First-principles data

crystal & space group & case & functional & remark & result \\
\hline
interstitial O in amorphous InGaZnO4 of low density (5.53 g/cm³) & - & at a site where it rests at charge 0 as a peroxide ion, with O bonded to Ga at 1.99 Å, Zn at 2.10 Å, Zn at 2.43 Å, and O bonded to Zn at 1.98 Å, Zn at 2.01 Å & r2SCAN & a learned potential made the glass; not checked against measurements, and a related check on crystals missed; the RPA puts such levels lower in energy; one site in one model & (0/-2) transition level below the conduction band 0.81 eV \\
V_In + H near the interface of a-HfO$_2$ on a-In$_2$O$_3$ & - & in the amorphous In$_2$O$_3$, 3.0 Å away from interface 1 & HSE06 & one site in one model & total spin magnetic moment (q = -1) 1 μ_B; shortest interatomic distance from the H atom to a bonded neighbour, O, charge state -1 0.986 Å; intrinsic atomic orbital charge, H atom, q = -1 0.36 e; Hirshfeld spin population of the most spin-polarized atom, O, charge state -1 0.63 μ_B \\
Ca$_2$Pd$_2$Ag & Immm & r2SCAN-relaxed structure, a < b < c & r²SCAN + SOC + Boltzmann transport with a constant mean free path & the same calculation in r2SCAN missed its lab check & ordinary R$_H$ at 295 K (H ∥ a, low-field limit, negative if electron-like) -2.94 ×10⁻¹⁰ m³/C; ordinary Hall coefficient R$_0$ at 295 K in a weak field parallel to b (negative for electron-like carriers) -4.60 ×10⁻¹⁰ m³/C; low-field ordinary Hall coefficient R$_H$ at 295 K for B ∥ c -2.00 ×10⁻¹⁰ m³/C; 295 K ordinary Hall coeff. (low field, avg. over directions, − for electrons, + for holes) -3.18 ×10⁻¹⁰ m³/C \\
α-quartz SiO$_2$ & - & carbon incorporated on the oxygen sublattice, charge -1, spin 1/2, about C1 symmetry, nucleus: O with 2 Si at 1.59 to 1.64 Å, 2.81 Å from the atom with the most spin & r²SCAN on HSE06 geometries & in a test radical the isotropic part was over 25% off the all-electron value & isotropic hyperfine parameter a for ¹⁷O -6.03 MHz; ¹⁷O dipolar hyperfine coupling T (A∥ = a$_{iso}$ + 2T) -1.34 MHz \\
the gas-phase dissociation IrCp(NCMe)⁺ → Ir(NCMe) + Cp⁺ & - & NCMe: acetonitrile & ωB97M-V//ωB97X-D3(BJ) & not checked against measurements & dissociation energy D_0 6.21 eV \\
SiH$_2$I$_2$ adsorbed on the silicon-terminated (112) face of tetragonal MoSi$_2$ already covered with 12.1 oxygen atoms per square nanometer & - & surface cell area 1.24 nm² & r²SCAN+rVV10//rev-vdW-DF2 & the same calculation in rev-vdW-DF2 missed its lab check on clean surfaces; the surface itself rearranges; the layer has a lower arrangement that the search missed; may include a further rebuilding of the surface & energy of adsorption (negative = exothermic) -0.75 eV \\
a free-standing (001) film of 4 cation layers cut from monoclinic (P21/c) Hf0.5Zr0.5O2 & - & Hf and Zr in alternate planes, with 2 H2O taken up on each face per 27 Å² cell & PBEsol on r²SCAN+rVV10 geometries & the same calculation in r2SCAN+rVV10 missed its lab check & specific surface energy (mean of both faces, relative to the crystal and free H2O at 0 K) -0.1 J m⁻²; reaction energy per H$_2$O taken up by the bare film (negative if exothermic) -1.441 eV \\
ZrCo$_3$B$_2$ & R-3m & r2SCAN-relaxed structure & r²SCAN + SOC + Boltzmann transport with a constant relaxation time & the same calculation in r2SCAN missed its lab check on Hall coefficients for a constant mean free path; so anisotropic that a polycrystal's value can lie far from the mean & ordinary R$_H$ at 295 K (H ∥ a, low-field limit, negative if electron-like) 3.62 ×10⁻¹⁰ m³/C; low-field ordinary Hall coefficient R$_H$ at 295 K for B ∥ c -3.13 ×10⁻¹⁰ m³/C; 295 K ordinary Hall coeff. (low field, avg. over directions, − for electrons, + for holes) 1.37 ×10⁻¹⁰ m³/C \\
O loss from adsorbed MoOCl$_4$ to give MoCl$_4$* and O* on β-Mo$_2$N(001) with Mo/N termination & - & - & rev-vdW-DF2 & it probably has a faster way to split & TS Mo···O distance (bond cleavage) 2.35 Å; TS imaginary mode frequency with a frozen slab (absolute value) 174 1/cm; net adsorbate charge at the transition state from Bader analysis -1.79 e; zero-point vibrational energy correction to the forward reaction barrier -0.03 eV \\
HfO$_2$ & - & recoiling O atom, monoclinic baddeleyite structure, axes a < b < c, β = 99°, bonded to 4 Hf, 192-atom cell at 0 K, kicked along [0.99 -1 -0.94], 71° from pointing at a bonded neighbour, on a line that passes 0.1 Å from the O atom 3.6 Å ahead, one trajectory after a recoil of 14.3 eV & r²SCAN molecular dynamics & may be off, as a trajectory didn't conserve energy well & distance of the primary knock-on atom (PKA) from its initial position at 313.74 fs 3.16 Å; distance of the primary knock-on atom (PKA) from its initial position at 467.49 fs 3.57 Å; distance of the primary knock-on atom (PKA) from its initial position at 703.73 fs 3.68 Å \\
Rh & - & niobium on a lattice site & PBEsol & this method missed its lab check & relaxation volume 3.4 Å^3; biaxial strain coefficient of the formation energy, (111) plane, tensile strain positive -91 meV/%; strain coefficient of the formation energy for uniaxial stress along [100], tension positive -24 meV/% \\
CH$_3$F* dissociation to CH$_3$* + F* at the (211) surface of iridium & - & - & r²SCAN+rVV10//rev-vdW-DF2 & not checked against measurements & reaction energy at infinite separation of the adsorbed species -1.62 eV \\
dimerized Si(100) (2×1) with a monolayer of H, one on each dimer atom & - & Hf atom (in Br3Hf; bonded to 3 Br, and to Si of the surface) of the adsorbed product of the step Si-H* + HfBr4 → Si-HfBr3* + HBr, adsorbed at a surface density of 0.85 × 10¹⁴ per cm² & HSE06 ΔSCF on r²SCAN+rVV10 geometries & not checked against measurements; the product may have lower forms; less sure, as electrons probably drifted into a level that the hole pulls down; less sure for a transition metal in a compound & Hf 4f7/2 core-level shift with respect to Hf bound to 4 Br atoms in gaseous HfBr$_4$ -2.30 eV \\
amorphous In-Ga-Zn oxide (In:Ga:Zn = 5:1:3) & - & O atom (bonded to 1 In, 1 Ga and 2 Zn at 1.88 to 2.48 Å), defect-free, quenched sample 4 & r2SCAN & such values missed their lab check; a learned potential made the glass & ¹⁷O quadrupolar coupling constant C_Q -1.46 MHz; quadrupolar asymmetry parameter η$_Q$ 0.50 \\
bare Cu2O(111) & - & ordered monolayer of the carboxylic acid C7H6O2 (R-COOH → RCOO* + H*, R = phenyl, H* on a surface anion), 4.84 molecules per nm², 3 per cell & rev-vdW-DF2 & this kind of calculation missed its lab check; such tilts were far too large; a non-stoichiometric surface may be more stable; not every molecule is bonded to the surface; protons moved, so the layer isn't quite the equation's product; includes a rearrangement of the surface & average tail tilt angle from the surface normal 22.3 deg \\
gas-phase reaction SiH3(OtBu) → SiH2 + tBuOH & - & - & transition-state theory on ωB97M(2)//PBE0-D3(BJ) & not checked against measurements & log10(k∞/s⁻¹) at 200 °C -21.9; log10(k∞/s⁻¹) at 300 °C -15.7; log10(k∞/s⁻¹) at 400 °C -11.3 \\
Ru & P63/mmc & jump of one solute Cr atom into a neighboring Ru vacancy, 2.7 Å jump with fractional vector 1, 1, 0 & PBEsol & not checked against measurements & migration barrier 1.69 eV \\
Tl-for-Pd substitution in amorphous Pd$_{78}$Cu$_6$Si$_{16}$ & - & averaged over sites & RPBE on r²SCAN geometries & the same calculation in r2SCAN missed its lab check; a learned potential made the glass; only 2 sites gave a value; sites were chosen for an easy hop of the host's atom & vacancy-mechanism activation energy referenced to Pd self-diffusion, ΔE$_m$ − E$_b$ with E$_b$ positive for attraction -0.31 eV \\
amorphous Al$_2$O$_3$ with 7.2×10¹⁴ OH/cm² & - & reaction O-[C3H9Si]* + MoOF4 → O-MoOF3* + [C3H9Si]F at a full inhibitor layer of (dimethylamino)trimethylsilane (bound by SiMe3(NMe2) + H* → SiC3H9* + C2H7N; 2.7 per nm²), 1.11 nm² supercell & optB88-vdW//r²SCAN+rVV10 & not checked against measurements; one patch of a glass that a learned potential made; the slab has a lower form & ΔE, separated reactants → adsorbed products -1.33 eV; ΔE$_{rxn}$ (separated reactants → separated products) -0.86 eV \\
gas-phase reaction HfCl3(NHEt) → HfCl3(NH2) + C2H4 & - & - & transition-state theory on CCSD(T)//PBE0-D3(BJ) & not checked against measurements & log10(k∞/s⁻¹) at 200 °C -21.0; log10(k∞/s⁻¹) at 300 °C -14.9; log10(k∞/s⁻¹) at 400 °C -10.6 \\
c-BP & - & antimony incorporated on the phosphorus sublattice, charge q = 0, n$_{def}$ = 1×10²⁰ cm⁻³ & HSE06 (partly with r²SCAN force constants) + T-matrix and Boltzmann transport & the same calculation in r2SCAN missed its lab check & mean phonon-defect scattering rate τ⁻¹ at 1.5 THz from the force-constant perturbation V$_K$ alone 0.0032 ns⁻¹; mean phonon-defect scattering rate τ⁻¹ at 2 THz from the force-constant perturbation V$_K$ alone 0.010 ns⁻¹; mean phonon-defect scattering rate τ⁻¹ at 3 THz from the force-constant perturbation V$_K$ alone 0.057 ns⁻¹; mean phonon-defect scattering rate τ⁻¹ at 4 THz from the force-constant perturbation V$_K$ alone 0.24 ns⁻¹; mean phonon-defect scattering rate τ⁻¹ at 6 THz from the force-constant perturbation V$_K$ alone 3.5 ns⁻¹; mean phonon-defect scattering rate τ⁻¹ at 8 THz from the force-constant perturbation V$_K$ alone 22 ns⁻¹ \\
(001)-oriented SrRuO$_3$/P4mm-PbTiO$_3$/SrRuO$_3$ heterostructure with SrO-terminated electrodes under short-circuit boundary conditions & - & 17 cation planes thick, ending in TiO2, cubic perovskite SrRuO3 strained to fit the film, abrupt single-domain model, with Hf in place of all the outermost cations at its top interface, polarized away from the top interface, planes counted from the interface that the polarization points away from & r²SCAN+rVV10 & not checked against measurements & cation–anion polar displacement along the film normal in cation plane 1 0.45 Å; cation–anion polar displacement along the film normal in cation plane 2 0.31 Å; cation–anion polar displacement along the film normal in cation plane 3 0.22 Å; cation–anion polar displacement along the film normal in cation plane 4 0.31 Å; cation–anion polar displacement along the film normal in cation plane 5 0.23 Å; cation–anion polar displacement along the film normal in cation plane 6 0.29 Å \\
Lu-doped ZnO (P63mc, 2.78% of Zn sites substituted, 1.2×10²¹ cm⁻³) & - & neutral dopants on a regular lattice, r2SCAN cell of the dopant-free crystal, SOC off & TASK on r²SCAN geometries & the same calculation in HSE06 missed its lab check & calculated shift in band-gap energy when the undoped host is given as many electrons, balanced by a uniform positive background charge -0.068 eV; blue shift of the absorption edge of the undoped host at the same electron concentration in jellium 1.225 eV; electron effective mass from the plasma frequency (undoped host in jellium, same n) 0.458 m₀; intraband plasma frequency of the pure host at equal electron doping with a homogeneous neutralizing background 1.88 eV \\
CH$_2$C* → CH$_2$* + C* on Al/Ir-terminated IrAl(110) & - & - & harmonic transition-state theory on r²SCAN+rVV10//rev-vdW-DF2 & the same calculation in rev-vdW-DF2 missed its lab check on barriers & log₁₀ of the forward rate constant k$_f$ (s⁻¹) at 200 °C -8.8; log₁₀ of the forward rate constant k$_f$ (s⁻¹) at 300 °C -5.0; log₁₀ of the forward rate constant k$_f$ (s⁻¹) at 400 °C -2.4; log10 of the reverse rate constant in s⁻¹ at 300 °C, per site at unit coverages 3.7 \\
intermediate in the gas-phase ligand-exchange reaction TiBr$_4$ + BH$_3$ → TiHBr$_3$ + BH$_2$Br & - & on the singlet surface, new bonds made with the old ones still present & ωB97X-D3(BJ) & - & ΔS with respect to the free reactants at 298 K and 1 bar -138.5 J/(mol K); Ti–B bond length (additional bond between the reactants) 2.24 Å; Mayer bond order for the additional inter-reactant Ti-B bond 0.46; Ti–H bond length (additional bond between the reactants) 1.97 Å; Mayer bond order for the additional inter-reactant Ti-H bond 0.26; Hirshfeld charge of the first reactant fragment 0.10 e \\
unpassivated clean AlN(10-10) surface & - & reaction Si (adatom) + Al (top layer) → Si (top layer) + Al (adatom) (an adatom's exchange into the top layer), 1.23 nm² surface cell & HSE06-D3(BJ)//r²SCAN+rVV10 & not checked against measurements & Δ$_r$E 0.12 eV \\
wurtzite GaN containing 33.3 at.% yttrium relative to total cations & - & (0001) layer under equibiaxial strain of +1%, one Ga$_{32}$Y$_{16}$N$_{48}$ special quasi-random cell, domain-wall-free polarity inversion through the h-BN-like layered structure & PBEsol & not checked against measurements & transition-state energy for polarization switching, relative to the initial polar state 267.3 meV per formula unit; energy difference between the reversed and initial states at fixed dopant positions 0.0 meV per formula unit \\
gas-phase dissociative ionization e⁻ + ZrCpCl → ZrCp + Cl⁺ + 2 e⁻ & - & - & ωB97M-V//ωB97X-D3(BJ) & not checked against measurements; a ground state's spin is unsure & thermochemical threshold E$_{th}$(0 K) 18.62 eV \\
free-standing monolayer h-BN with a single B vacancy & - & in a periodic sheet of 71 atoms & RPBE-D3(0) on r²SCAN+rVV10 geometries & - & total spin moment M$_s$ 1 μ_B; size of the largest atomic moment that opposes the main one (in its PAW sphere) 0.42 μB; size of the largest atomic moment (in its PAW sphere) 0.53 μB \\
chlorine-terminated Ge(001)-2×1 surface & - & reaction SiH4(g) + Cl* → H* + SiH3Cl(g) (exchange with a surface group; the two bonds swap partners) at a surface Ge atom, 2.56 nm² surface cell & rev-vdW-DF2//r²SCAN+rVV10 & not checked against measurements & E$_{ads}$ of the unreacted molecule (negative = bound) -0.10 eV; ΔE$_{rxn}$ from the separated reactants to the separated products -0.17 eV; energy of the adsorbed products relative to the separated reactants, before desorption -0.26 eV; energy needed to release the adsorbed product into the gas phase 0.09 eV \\
CoAl & Pm-3m & free-standing 0.78 nm diameter [100] nanowire, 12-atom Al$_6$Co$_6$ repeat unit & r²SCAN on rescaled PBEsol geometries & not checked against measurements & E − E$_{bulk}$ per atom at 0 K 1.028 eV/atom; (E − E$_{bulk}$)/A at 0 K (A the nominal surface area) 2.86 J m⁻² \\
V_N near the Al$_2$O$_3$/Al$_{0.25}$Ga$_{0.75}$N(0001) interface & - & interface 2: N-polar Al$_{0.25}$Ga$_{0.75}$N(000-1) against Al$_2$O$_3$, site 6.1 Å into Al$_{0.25}$Ga$_{0.75}$N with 1 Al and 3 Ga neighbours & r2SCAN & one site in one model; shallow levels aren't counted & most stable defect charge state with the Fermi energy at the valence-band maximum of Al$_{0.25}$Ga$_{0.75}$N 3 e; thermodynamically stable charge state at E$_F$ = E$_{CBM}$ in Al$_{0.25}$Ga$_{0.75}$N 0.00 e \\